DFT results

BaPdAl9 (P63/mmc) was studied in r2SCAN, where its worst-axis ρ_0λ equals 25.0 ×10⁻¹⁶ Ω m².
orthorhombic AuHfN (Pmmn) was studied in r2SCAN, where its interband part of Im ε(ω) at a photon energy of 0.5 eV equals 35, its interband part of Im ε(ω) at a photon energy of 0.75 eV equals 24, its interband part of Im ε(ω) at a photon energy of 1 eV equals 20, its interband part of Im ε(ω) at a photon energy of 1.25 eV equals 15, its interband part of Im ε(ω) at a photon energy of 1.5 eV equals 15 and its interband part of Im ε(ω) at a photon energy of 2 eV equals 5.1.
Within r2SCAN, tetragonal YPdSn₂ (P4/nmm) is found to have a spectral width of the hyperbolic regime of 0.00 eV and a mean ε2 over 800–2500 nm (interband only, no Drude term) of 51.
monoclinic Sc₆SbAs₂S₃ (C2/m) was studied in r2SCAN, where its principal component of the electric field gradient at the antimony site equals 2.60 ×10²¹ V/m², its η of the EFG at Sb equals 0.08, its abs(C_Q) for Sb equals 34.2 MHz, its frequency of the uppermost Sb NQR line equals 10.2 MHz, its principal component of the electric field gradient at the arsenic site equals 0.64 ×10²¹ V/m² and its η of the EFG at As equals 0.49.
Within r2SCAN, cubic UPuFeRu (F4̄3m) is found to have a reflectance at 450 nm of 64 %, a reflectance at 550 nm of 68 %, a reflectance at 633 nm of 67 % and a reflectance at 650 nm of 67 %.
rhombohedral Co₃PdSb₁₂ (R3̄) was studied in r2SCAN, where its Co-projected spin moment magnitude from a calculation with spin-orbit coupling equals 0.31 Bohr magnetons and its total spin magnetic moment with spin-orbit coupling equals 0.81 μB per formula unit.
Within r2SCAN, RhTi3S6 (R-3) is found to have an unscreened Drude plasma energy of 2.60 eV, a lowest of the three principal unscreened plasma energies of 2.48 eV, a lowest bulk plasmon energy of 21.55 eV, a fraction of incident sunlight absorbed by an opaque specimen of 56 %, a daylight transmission at 10 nm thickness of 43 % and a spectral width of the hyperbolic regime of 0.00 eV.
orthorhombic lithium hydroxide chloride (Li₂(OH)Cl) (Pnma) was studied in r2SCAN, where its density of states effective mass for electrons equals 0.58 m0, its effective density of states in the conduction band at 300 K equals 1.1e+19 per cm³, its splitting between the lowest and second-lowest conduction bands equals 1.04 eV, its m_h equals 6.0 m0, its hole density-of-states effective mass equals 13 m0 and its N_V (300 K) equals 1.1e+21 per cm³.
Within r2SCAN, orthorhombic Fe₂HfIn (Pmma) is found to have an E_f of -0.1 eV per atom.
Within r2SCAN, orthorhombic Ti₂Nb₅Rh (Pbam) is found to have a spectral width of the hyperbolic regime of 0.00 eV and a mean ε2 over 800–2500 nm (interband only, no Drude term) of 58.
Within r2SCAN+rVV10, tetragonal MgAl₂Se₄ (I4̄2m) is found to have a splitting of the top two valence bands of 0.00 eV.
monoclinic Ba₂In₂Sn₇ (C2/m) was studied in r2SCAN, where its number of 5s electrons per tin atom in filled states equals 1.5, its band center ε_5s − E_F of occupied Sn states equals -6.97 eV, its number of 5p electrons per tin atom in filled states equals 2.7 and its band center ε_5p − E_F of occupied Sn states equals -2.51 eV.